Simulation summary

the reaction Al(CH3)2Cl* + CuI* → Al(CH3)2ClI* + Cu* on Al/Cu-terminated θ-CuAl2(101)
functional: harmonic transition-state theory on RPBE//rev-vdW-DF2
remark: only an estimate, as no saddle converged; further bonds break past the saddle
log10 k_fwd (s⁻¹ per site, unit coverages) at 200 °C: 5.1
log10 k_fwd (s⁻¹ per site, unit coverages) at 300 °C: 6.2
log10 k_fwd (s⁻¹ per site, unit coverages) at 400 °C: 7.0
log10(k_rev/s⁻¹) at 300 °C, per site at unit coverages: 8.9

Hf2Si2O5N2 with an amorphous structure, reaction Hf-N + HCl → Hf-Cl + H-N of one molecule with one Hf-N bond, cleavage product of one typical scissile bond (2.41 Å), from attack at Hf bearing 5 O and 3 N, leaving-group N attached to 2 Si and 2 Hf at 90°, 97° and 129° to the original bond
functional: r2SCAN+rVV10
remark: a learned potential made the glass; other bonds change too; the molecule falls apart with no barrier; the attacked bond doesn't fully break
distance between the attacked Hf and the leaving N: 2.45 Å
interatomic distance from the attacked Hf center to the Cl of the reacting molecule: 3.09 Å
distance between the Cl of the molecule and the transferred H: 2.29 Å
leaving N–transferred H separation: 1.04 Å

α-Al2O3, N dopant on an O site paired with a Zn dopant on an Al site, most stable configuration of each charge state
functional: DFT-r2SCAN
remark: the pair may not be bound; not checked against measurements
relaxation volume for q = -2, EF at the VBM: 10.0 Å³
Ω_rel for q = -2 with EF at the conduction-band minimum: -5.9 Å³
dΔE_f/dε for (001) in-plane biaxial strain (positive in tension), q = -2, εF = 0 at the VBM: -439 meV/%
strain derivative of the defect formation energy for uniaxial stress along [100] (tensile strain positive), charge state -2, EF at the VBM, minimum over defect orientations: -163 meV/%
max ∂E_form/∂ε for [100] uniaxial stress, tension positive, maximum taken over orientations, charge state q = -2, εF = VBM: -146 meV/%

F-covered Nb(110) at a coverage of 9.8 F atoms/nm², starting from the clean surface, reaction 1/2 F2(g) → F(surface), in-plane supercell area: 0.92 nm2
functional: RPBE//r2SCAN+rVV10
remark: r2SCAN+rVV10 missed its lab check
avg. reaction energy, zero to current coverage: -4.37 eV
interval-averaged reaction energy (coverage from 6.5/nm² to the current coverage): -4.30 eV

cubic Al3Sc (Pm-3m, cubic), freestanding 3.07 nm thick membrane with (111) surface orientation, made, slab of 13 atomic layers, ordered O adlayer (3.5 atoms/nm²) on the top surface, 300 K, transport along [10-1], projected onto atomic spheres
functional: DFT-r2SCAN
G_ads/G_total (ballistic, adsorbed O): 0.8 %
proportion of the total ballistic conductance G_bal on the Al and Sc atoms of plane 1 from the top: 6.8 %
proportion of the total ballistic conductance G_bal on the Al and Sc atoms of plane 2 from the top: 7.4 %
proportion of the total ballistic conductance G_bal on the Al and Sc atoms of plane 3 from the top: 6.6 %
proportion of the total ballistic conductance G_bal on the Al and Sc atoms of plane 4 from the top: 7.2 %
proportion of the total ballistic conductance G_bal on the Al and Sc atoms of plane 5 from the top: 8.4 %

cubic Si (Fd-3m, cubic), O_Si at the 90° Shockley partial, Burgers vector 1/6⟨112⟩, line along ⟨110⟩, glide plane (111), core structure: glide set, with the single-period reconstruction, one defect per 15.4 Å of line
functional: DFT-r2SCAN
remark: not checked against measurements
charge transition level ε(0/-1) in the bulk, relative to the VBM: 0.55 eV

transition state for the gas-phase ligand-exchange reaction TiF4 + BBr3 → TiBrF3 + BBr2F, along the singlet reaction coordinate
functional: ωB97X-D3(BJ)
r(Ti–F) for the bond being broken: 1.84 Å
Mayer bond order of the breaking Ti–F bond: 0.67
r(B–Br) for the bond being broken: 1.98 Å
Mayer bond order of the breaking B–Br bond: 1.06
r_Ti–Br (forming bond): 2.87 Å
BO_Mayer(Ti–Br) of the forming bond: 0.35

a regular Si-N bond near the interface of Si3N4 on Si(001), 1.8 Å into the amorphous Si3N4 from interface 1, total charge 0, reaction: among the atoms of Si-N + H2, a step that breaks H-H and forms Si-H, Si-H and N-H
functional: r2SCAN+rVV10
remark: one path at one site in one model; a more direct path may be much lower; not checked against measurements
forward barrier height: 1.67 eV
reverse energy barrier: 0.54 eV

initially bare diamond(100), with symmetric dimers (2×1), after adsorbing 1.0 HCl per nm², in-plane supercell area: 1.01 nm2
functional: rev-vdW-DF2//r2SCAN+rVV10
remark: r2SCAN+rVV10 missed its lab check on level shifts; r2SCAN+rVV10's magnetism here may be an artefact
E_vac(modified) − E_vac(unmodified), each relative to the potential deep in the slab: -0.13 eV

a-InZnO (In:Zn = 1:1), O atom (bonded to 3 In; 3.07 Å from the defect) at an O vacancy holding one H (charge -1; as H on metal; the missing O was bonded to 1 In and 2 Zn; nearest metals Zn at 1.8 Å, In at 2.4 Å, Zn at 2.4 Å, In at 3.4 Å and Zn at 3.7 Å)
functional: HSE06 on r2SCAN geometries
remark: such values missed their lab check; a learned potential made the glass; it may ionize in a larger cell; metals trap two of the electrons, and in HSE06 such forms are almost never as stable as charge +1
¹⁷O NMR quadrupolar coupling parameter C_Q: 6.09 MHz

GaP (F-43m) with 6.25% of the Ga atoms replaced by Mg (1.5×10²¹ cm⁻³), neutral dopants on a regular lattice, r2SCAN cell of the dopant-free crystal, SOC off
functional: DFT-r2SCAN
remark: the same calculation in HSE06 missed its lab check
calculated band-gap change ΔEg for jellium hole doping of the pure host to the same carrier concentration: 0.047 eV
optical effective mass m*_opt of the dopant-free host with as many holes and a uniform neutralizing background: 0.488 mₑ
unscreened plasma energy of the undoped host at the same hole concentration with a jellium background: 2.09 eV

β-Si3N4(0001) with 6.0 NH2 and 6.0 NH per nm², reaction N-SiH2(NHtBu)* + NH2 → N-SiH(NHtBu)* + NH3 (hydrogen abstraction by a radical; following N-H* + SiH2(NHtBu)2 → N-SiH2(NHtBu)* + tBuNH2; the grafted Si is bonded to one NH of the surface), 1.50 nm² cell
functional: r2SCAN+rVV10
remark: no other adsorption site was searched
zero-point correction to the adsorption energy of the unreacted molecule: 0.07 eV